clean (-111) face of HfO2 in the monoclinic phase, F atom (bonded to C, and to Hf of the surface) of intact adsorbed hexafluorobutadiene, surface coverage 0.76 nm⁻² by HSE06 ΔSCF on r²SCAN+rVV10 geometries (remark: its lab check passed, but had no case like this; at best metastable, as a reacted form is lower) => F 1s BE (vs. E_vac of the adsorbate-free surface, one-point calibration to experiment) 691.65 eV